optB88-vdW//r²SCAN+rVV10 predicts that the reaction [C6H5N]H* + Ru(EtCp)(NC4H4) → [C6H5N]Ru(NC4H4)* + EtCpH (Ru(EtCp)(NC4H4) = (ethylcyclopentadienyl)(pyrrolyl)ruthenium) at a full inhibitor layer of aniline (bound by aniline → C6H6N* + ½ H2; 1.9 per nm²) on clean ruthenium (0001) surface (1.57 nm² surface unit cell) (remark: not checked against measurements; other bonds change too) has an adsorbed-product state energy with respect to the isolated reactants of -0.41 eV and an E(separated products) − E(separated reactants) of -0.14 eV.
r²SCAN+rVV10 gives the reaction [C4H7O]* + Mo(CO)6 → [C4H7O]Mo(CO)5* + CO at a full inhibitor layer of butanal (bound by butanal → C4H7O* + ½ H2; 5.9 per nm²), less one molecule per cell, on clean molybdenum (110) surface (1.54 nm² surface unit cell) (remark: not checked against measurements; the separated products may be too high) an E(separated products) − E(separated reactants) of 2.24 eV.